Calculations on the (21-30) Nb5Ge3C surface in P63/mcm with r2SCAN+rVV10 yield a surface energy σ of 2.47 J/m^2.
With r2SCAN, we obtain for Ta5Sb4 in I4/m a computed VBM–CBM gap of 0.00 eV.
Calculations on W2Cr3Ga in P63/mmc with revTPSS yield a V/N of 13.0 Å³/atom.
With r2SCAN+rVV10, we obtain for Sc2CI2 in P-3c1 a V/N of 23.6 Å³/atom.
With r2SCAN, we obtain for LaAg7Al5 in Imm2 a surface energy γ of the lowest-energy face in its most stable termination of 0.72 J/m^2, a work function of the most stable termination of the lowest-energy surface of 4.11 eV and a plan-view Al share of the lowest-surface-energy plane of 59 %.
With r2SCAN, we obtain for the (11-20) ZrFe3 surface in R-3m a surface energy σ of 2.42 J/m^2.
Calculations on BaScSn in P4/nmm with r2SCAN+rVV10 yield a V/N of 33.9 Å³/atom.
Calculations on the (021) SbAs7O20 surface in P1 with r2SCAN+rVV10 (remark: may be polar) yield a surface energy σ of 1.32 J/m^2.
With B3LYP, we obtain for YPt7O15F in R3 a net magnetic moment μ of 0.00 μB per atom.
Calculations on CuTe2O4I in Pca21 with HSE06 yield a computed VBM–CBM gap of 2.39 eV.
With r2SCAN, we obtain for RbLi2Mn2SiAs in P4/nmm an enthalpy of formation of -0.44 eV/atom.
Calculations on LuZr2As3 in R-3m with r2SCAN yield a computed VBM–CBM gap of 0.00 eV.
Calculations on Y6ScMg22 in R3m with r2SCAN yield a rigidity modulus of 21 GPa and a Young's modulus E of 54 GPa.
Calculations on the (113) Mn2FeRh3Sb2 surface in P-4m2 with r2SCAN yield a surface energy σ of 1.45 J/m^2.
With r2SCAN, we obtain for LaNbNi2Si2 in P-6m2 an average energy of a set of vacancies of 2.56 eV.
With r2SCAN, we obtain for Na3LiMg(SO4)3 in Ia-3 a bulk modulus B0 of 66 GPa.